First-principles data

HSE06 on r2SCAN geometries predicts that an In atom (with a share of the trapped electrons; neighbours O at 2.08, 2.12 and 2.13 Å; nearest metal Ga at 2.65 Å; 2.03 Å from the defect) at an O vacancy holding one H (charge -1; as H on metal; the missing O was bonded to 1 In, 1 Ga and 1 Zn; nearest metals Ga at 1.5 Å, Zn at 1.9 Å, In at 2.0 Å, Zn at 3.4 Å and Zn at 3.7 Å) in a-InGaZnO (In:Ga:Zn = 2:1:2) (remark: such values missed their lab check, which had only other elements; a learned potential made the glass; it may ionize in a larger cell; metals trap two of the electrons, and in HSE06 such forms are almost never as stable as charge +1) has a quadrupole coupling C_Q of ¹¹⁵In of -340 MHz and a field-gradient asymmetry η of 0.13. r2SCAN meta-GGA predicts that an In atom (bonded to 6 O; 3.49 Å from the defect) at interstitial H (charge -1; as H on metal; nearest metals Zn at 2.0 Å, In at 2.0 Å, Zn at 2.0 Å, Zn at 2.3 Å and Zn at 3.1 Å) in amorphous In-Zn oxide (In:Zn = 2:1) (remark: such values missed their lab check, which had only other elements; a learned potential made the glass; it may ionize in a larger cell; usually not the lowest form at this charge; the sign means little, as η is near 1) has a quadrupole coupling C_Q of ¹¹⁵In of -134 MHz and a field-gradient asymmetry η of 0.94.